Calculated properties

[r²SCAN] NbSn2S4Se2 in C2/m, no. 12, freestanding sheet, 1 layer (remark: doubtful: it includes the strain energy of another functional's geometry): formation energy = -0.62 eV atom⁻¹
[HSE06] rocksalt strontium sulfide in Fm-3m, no. 225: formation energy = -2.34 eV atom⁻¹ [experiment: formation enthalpy = -452.7 kJ/mol (cubic, 298 K)]
[r²SCAN+rVV10] ordered W0.5Mo0.5Se0.5Te1.5 in Pmn2_1, no. 31: formation energy = -0.31 eV atom⁻¹
[WC] SrRuFeGe2 in I-4m2, no. 119 (remark: doubtful: it includes the strain energy of another functional's geometry): formation energy = -0.40 eV atom⁻¹